GGA-PBEsol run on Fe₃Ni(010) surface in Cmmm, 3.9 Å film finished: mean distance to the nearest neighbour = 2.389 Å, distance between the film's outermost nuclei = 1.930 Å, shortest distance between two atoms = 2.329 Å
r²SCAN run on C₃Hf₂Ti(10-10) surface in P-3m1, 11.1 Å film finished: mean distance to the nearest neighbour = 2.144 Å, distance between the film's outermost nuclei = 9.879 Å, shortest distance between two atoms = 2.029 Å
r²SCAN run on LaTh3Zn2 in Fmm2, (110) surface, 7.3 Å film finished: mean distance to the nearest neighbour = 2.990 Å, distance between the film's outermost nuclei = 5.946 Å, shortest distance between two atoms = 2.752 Å
GGA-PBE run on Mg4ZnO5 in Immm, (001) surface, 15.1 Å film finished: mean distance to the nearest neighbour = 2.079 Å, distance between the film's outermost nuclei = 13.48 Å, shortest distance between two atoms = 1.999 Å
GGA-PBE run on Al₃GaN₃P(11-20) surface in P3m1, 6.6 Å film finished: mean distance to the nearest neighbour = 1.904 Å, distance between the film's outermost nuclei = 6.504 Å, shortest distance between two atoms = 1.786 Å
r²SCAN run on Al₄As₅Ga(010) surface in Cm, 4.0 Å film finished: mean distance to the nearest neighbour = 2.384 Å, distance between the film's outermost nuclei = 2.470 Å, shortest distance between two atoms = 2.382 Å
GGA-PBEsol run on Hg2Zn3S4Se in R3m, (11-20) surface, 7.9 Å film finished: mean distance to the nearest neighbour = 2.328 Å, distance between the film's outermost nuclei = 6.757 Å, shortest distance between two atoms = 2.233 Å
GGA-PBE run on Ba₂OS(11-20) surface in P3m1, 9.2 Å film finished: mean distance to the nearest neighbour = 2.613 Å, distance between the film's outermost nuclei = 7.593 Å, shortest distance between two atoms = 2.422 Å